## SrZn2F6 (P-31m, trigonal)
HSE06 results
calculated least direct gap: 7.36 eV
calculated band gap with spin-orbit coupling: 7.13 eV